First-principles data

compound, space group, theory, harmonic average of the effective mass of holes over crystal directions [mₑ]
Mg2GeSiO6, R3, GGA-PBEsol, 2.223